Computed values

PBEsol predicts that CoGeNiSi(001) (P21/m) (5.9 Å thick film) has a mean distance to the nearest neighbour of 2.256 Å, a distance between the film's outermost nuclei of 4.631 Å and a shortest distance between two atoms of 2.249 Å.

r²SCAN predicts that CuPt-ordered InP0.5As0.5(11-20) (6.3 Å thick film) has a mean distance to the nearest neighbour of 2.561 Å, a distance between the film's outermost nuclei of 4.832 Å and a shortest distance between two atoms of 2.516 Å.

LDA predicts that AuGaTe2(11-20) (P3m1) (8.8 Å thick film) has a mean distance to the nearest neighbour of 2.611 Å, a distance between the film's outermost nuclei of 7.824 Å and a shortest distance between two atoms of 2.538 Å.

r²SCAN gives CNNbW(11-20) (P3m1) (7.3 Å thick film) a mean distance to the nearest neighbour of 2.109 Å, a distance between the film's outermost nuclei of 5.807 Å and a shortest distance between two atoms of 2.007 Å.

r²SCAN gives the (010) surface of Au2O3 (Fdd2) (12.8 Å film) a mean distance to the nearest neighbour of 1.978 Å, a distance between the film's outermost nuclei of 11.66 Å and a shortest distance between two atoms of 1.948 Å.

PBE+D3(BJ) predicts that an atomically thin sheet of PdPtS4 (P2/m) (1 ML) has a mean distance to the nearest neighbour of 2.386 Å, a height between the outermost atoms of 2.500 Å, a lattice constant a of 3.524 Å and a lattice constant b of 6.100 Å.

PBE gives a thin film exposing the (11-20) face of AlAs2B (roughly 9 Å in thickness, a {110} face of the cubic parent, outermost arsenic substituted with antimony) a mean distance to the nearest neighbour of 2.187 Å, a height between the outermost atoms of 8.951 Å and a distance from a replaced site to the nearest atom of the rest of the film of 2.262 Å.

PBEsol gives the (001) surface of PbBi (Fm-3m) (9.6 Å film) a mean distance to the nearest neighbour of 3.154 Å, a distance between the film's outermost nuclei of 6.509 Å and a shortest distance between two atoms of 3.100 Å.

PBE gives the (11-20) surface of Ti4CrFe2Ni (R3m) (6.3 Å film) (remark: doubtful) a mean distance to the nearest neighbour of 2.478 Å, a distance between the film's outermost nuclei of 4.256 Å and a shortest distance between two atoms of 2.396 Å.

PBE predicts that CaI6LaNa(11-20) (P312) (7.9 Å thick film) has a mean distance to the nearest neighbour of 3.063 Å, a distance between the film's outermost nuclei of 7.425 Å and a shortest distance between two atoms of 2.958 Å.

r²SCAN gives BaNa2S2(11-20) (P-3m1) (6.8 Å thick film) a mean distance to the nearest neighbour of 2.818 Å, a distance between the film's outermost nuclei of 4.433 Å and a shortest distance between two atoms of 2.696 Å.

PBE gives the (100) surface of ZrGeO4 (I-4m2) (5.8 Å film) a mean distance to the nearest neighbour of 1.878 Å, a distance between the film's outermost nuclei of 4.727 Å and a shortest distance between two atoms of 1.759 Å.

LDA predicts that the (100) surface of AgLiS (Cmcm) (6.8 Å film) has a mean distance to the nearest neighbour of 2.348 Å, a distance between the film's outermost nuclei of 4.705 Å and a shortest distance between two atoms of 2.327 Å.

PBE predicts that BCoFe(010) (Ima2) (7.6 Å thick film) has a mean distance to the nearest neighbour of 2.031 Å, a distance between the film's outermost nuclei of 6.570 Å and a shortest distance between two atoms of 1.812 Å.

PBEsol gives the (110) surface of YVO4 (I41/amd) (5.0 Å film) a mean distance to the nearest neighbour of 1.795 Å, a distance between the film's outermost nuclei of 4.494 Å and a shortest distance between two atoms of 1.684 Å.

PBEsol gives CoFe(010) (Cmmm) (11.9 Å thick film) a mean distance to the nearest neighbour of 2.390 Å, a distance between the film's outermost nuclei of 10.04 Å and a shortest distance between two atoms of 2.347 Å.

PBE+D3(BJ) predicts that an atomically thin sheet of ordered In0.5Ga0.5Se (C2/m) (1 ML) has a mean distance to the nearest neighbour of 2.573 Å, a height between the outermost atoms of 3.489 Å, a lattice constant a of 3.910 Å and a lattice constant b of 10.52 Å.

LDA predicts that AsB3PSb(11-20) (P3m1) (6.8 Å thick film) has a mean distance to the nearest neighbour of 1.997 Å, a distance between the film's outermost nuclei of 6.062 Å and a shortest distance between two atoms of 1.887 Å.

PBE gives D03 Fe3Si(110) (4.0 Å thick film) a mean distance to the nearest neighbour of 2.404 Å, a distance between the film's outermost nuclei of 2.332 Å and a shortest distance between two atoms of 2.397 Å.

PBE gives AsGa(11-20) (P63/mmc) (3.8 Å thick film) a mean distance to the nearest neighbour of 2.632 Å, a distance between the film's outermost nuclei of 2.569 Å and a shortest distance between two atoms of 2.631 Å.

PBEsol gives GeSiTi(001) (C2/c) (8.6 Å thick film) a mean distance to the nearest neighbour of 2.532 Å, a distance between the film's outermost nuclei of 6.830 Å and a shortest distance between two atoms of 2.447 Å.

PBE gives monoclinic Cr3Se4(001) (C2/m) (11.4 Å thick film) a mean distance to the nearest neighbour of 2.465 Å, a distance between the film's outermost nuclei of 10.61 Å and a shortest distance between two atoms of 2.362 Å.

PBEsol predicts that AlAsIn2P2(11-20) (P3m1) (4.1 Å thick film) has a mean distance to the nearest neighbour of 2.421 Å, a distance between the film's outermost nuclei of 2.858 Å and a shortest distance between two atoms of 2.301 Å.

PBEsol gives Ir6Ru(100) (C2/m) (12.7 Å thick film) a mean distance to the nearest neighbour of 2.634 Å, a distance between the film's outermost nuclei of 11.74 Å and a shortest distance between two atoms of 2.554 Å.